Simulation summary

gaseous SiF3(iPr-amd)⁺, doublet, cation of: (N,N'-diisopropylacetamidinato)trifluorosilane
functional: ωB97X-D3(BJ)
smallest silicon–fluorine internuclear separation (central atom to ligand): 1.578 angstrom
maximum Si–F distance (central atom to ligand): 1.591 angstrom
smallest silicon–nitrogen internuclear separation (central atom to ligand): 1.885 angstrom
maximum Si–N distance (central atom to ligand): 2.038 angstrom
smallest F–Si–F bond angle: 101 °
largest F–Si–F bond angle: 118 °